Crystal & System & Functional & Remark & Length of the breaking Ru-O bond in the transition state [angstrom] & net atomic Bader charges summed over the adsorbate in the transition state [e] & ΔZPE‡ (forward) [eV] \\
\hline
the reaction Ru(hfac)(CO)* → Ru(CO)* + hfac* on Ru(0001) & hfac: hexafluoroacetylacetonate & rev-vdW-DF2 & the saddle has no imaginary mode on a rigid slab & 2.64 & -1.38 & -0.01 \\